DFT results

formula  symmetry  case  functional  remark  result
RuNbO$_{4}$  #109  -  r²SCAN  -  magnon bandwidth W 177 meV; spin-wave exchange stiffness D 116 meV Å²; micromagnetic exchange constant 0.69 pJ/m
TiTa2O6  P-1  -  r²SCAN  -  DOS at E$_{F}$ with SOC 0.17 per eV per atom; atomisation energy per atom including spin-orbit effects 7.12 eV per atom
K$_{3}$CaIr$_{2}$O$_{9}$  #194  -  r²SCAN  -  electric field gradient V$_{zz}$ at Ir -8.20 ×10²¹ V/m²; asymmetry parameter of the electric field gradient at Ir 0.00
Y2NiAuGa4  Amm2  197Au Mössbauer spectrum  r²SCAN  -  Mössbauer quadrupole splitting of gold 1.22 mm/s; electric field gradient V$_{zz}$ at Au 11.5 ×10²¹ V/m²; asymmetry parameter of the electric field gradient at Au 0.15
ZnGa3ON3  P1  Gd on Zn's site, site 1a at 0.66 0.84 0.75, in equilibrium with the phases into which the crystal would decompose  r2SCAN with HSE06 band edges  further charges may be stable  defect formation energy at the valence band maximum (q = +1) 0.78 eV; defect formation energy at the valence band maximum (q = 0) 3.36 eV
monolayer BiOCl/NiSi$_{2}$(110)  -  -  r2SCAN+rVV10 with HSE06 band edges  this method failed a lab check: a barrier's change between two contacts, against spectra  electron injection barrier -0.183 eV
Mn2InCr3Se8  R-3m  -  r2SCAN + SOC  -  Mn orbital magnetic moment (spin quantization axis along c) 0.012 μB; Mn orbital moment for magnetization along the a axis 0.012 μB; Cr orbital moment for magnetization along the a axis -0.003 μB
Sr$_{2}$FeAuO$_{6}$  #12  197Au nuclear gamma resonance (NGR) spectrum  r²SCAN  -  Mössbauer quadrupole splitting of gold -0.16 mm/s; electric field gradient V$_{zz}$ at Au -1.40 ×10²¹ V/m²; asymmetry parameter of the electric field gradient at Au 0.57